DFT results

According to r2SCAN meta-GGA, Ni3Al2Ge (P-3m1) has a shear modulus of 64 GPa and a Young's modulus of 172 GPa.

At the r2SCAN meta-GGA level, Mo16W3TaN10 (Imm2, #44) shows a shear modulus of 97 GPa and a Young's modulus of 263 GPa.

According to r2SCAN meta-GGA, Zr30NiIn4CBi18 (P31m, #157) has a shear modulus of 55 GPa and a Young's modulus of 139 GPa.

At the r2SCAN meta-GGA level, AgCu5Ba3Li (P21/m, #11) shows a shear modulus of 11 GPa and a Young's modulus of 30 GPa.

At the r2SCAN meta-GGA level, SnZn2SiP4 (I-4, #82) shows a shear modulus of 50 GPa and a Young's modulus of 125 GPa.

At the r2SCAN+rVV10 level, Be2ZnMgTe4 (Pc, #7) shows a shear modulus of 26 GPa and a Young's modulus of 67 GPa.

According to DFT (PBEsol), Zr6Hf3In6N13 (P2/m, #10) has a shear modulus of 56 GPa and a Young's modulus of 146 GPa.

At the r2SCAN meta-GGA level, Sc16Ge11Te (P-4, #81) shows a shear modulus of 50 GPa and a Young's modulus of 126 GPa.

According to r2SCAN meta-GGA, alpha-Al2SrO4 has a shear modulus of 49 GPa and a Young's modulus of 123 GPa.

At the r2SCAN meta-GGA level, Zr4Bi4BaRb5CsO18 (P2/m, #10) shows a shear modulus of 28 GPa and a Young's modulus of 67 GPa.

According to r2SCAN+rVV10, Cs2SiTe3 (C2/m, #12) has a shear modulus of 5 GPa and a Young's modulus of 13 GPa.

According to r2SCAN+U+rVV10, VTiO4 (C2/m, #12) has a shear modulus of 62 GPa and a Young's modulus of 168 GPa.

At the r2SCAN meta-GGA level, V3Mg3O8 (R-3m, #166) shows a shear modulus of 73 GPa and a Young's modulus of 191 GPa.

According to r2SCAN meta-GGA, Mg6YLi (P-43m, #215) has a shear modulus of 13 GPa and a Young's modulus of 36 GPa.

At the r2SCAN meta-GGA level, BiCdSbO6 (P312) shows a shear modulus of 46 GPa and a Young's modulus of 122 GPa.

According to r2SCAN meta-GGA, BaPt4Cu (P-6m2) has a shear modulus of 62 GPa and a Young's modulus of 163 GPa.

According to r2SCAN meta-GGA, Sc3O4F (Pnma, #62) has a shear modulus of 59 GPa and a Young's modulus of 157 GPa.

According to r2SCAN meta-GGA, Ta4Nb4NiBeSi2 (P4/nbm) has a shear modulus of 129 GPa and a Young's modulus of 321 GPa.

At the r2SCAN meta-GGA level, Sc8LaSr3O16 (Pm, #6) shows a shear modulus of 90 GPa and a Young's modulus of 226 GPa.

According to r2SCAN+U+rVV10, Cu5O5N (P-1, #2) has a shear modulus of 21 GPa and a Young's modulus of 58 GPa.

According to r2SCAN+rVV10, Bi3Zr2Sc3 (P63/mcm, #193) has a shear modulus of 40.6 GPa and a Young's modulus of 105 GPa.

According to r2SCAN meta-GGA, PtPdCo (P3m1, #156) has a shear modulus of 86 GPa and a Young's modulus of 228 GPa.

At the r2SCAN+D4 level, pyrite CuTe2 shows a shear modulus of 25 GPa and a Young's modulus of 66 GPa.

At the r2SCAN+rVV10 level, YGd2HO3ClF (P-3m1, #164) shows a shear modulus of 35 GPa and a Young's modulus of 87 GPa.

At the r2SCAN meta-GGA level, AlCuO2 (P63/mmc, #194) shows a shear modulus of 89 GPa and a Young's modulus of 230 GPa.

According to r2SCAN meta-GGA, Al11Zn10Cu2Pd24Ta (P-3m1, #164) has a shear modulus of 37 GPa and a Young's modulus of 103 GPa.

According to r2SCAN+rVV10, GeBr2 (Pnma, #62) has a shear modulus of 7 GPa and a Young's modulus of 17 GPa.

According to r2SCAN meta-GGA, Zr23ScN32 (Pm, #6) has a shear modulus of 94 GPa and a Young's modulus of 245 GPa.

At the r2SCAN+rVV10 level, In8As7P (F-43m, #216) shows a shear modulus of 29 GPa and a Young's modulus of 76 GPa.

According to r2SCAN+rVV10, La3ScS (P4/nmm) has a shear modulus of 21 GPa and a Young's modulus of 55 GPa.

At the r2SCAN+rVV10 level, HgTa28Te4Se4 (P4mm, #99) shows a shear modulus of 35 GPa and a Young's modulus of 85 GPa.

At the r2SCAN meta-GGA level, In15Au17Zr16 (Fmm2, #42) shows a shear modulus of 45 GPa and a Young's modulus of 119 GPa.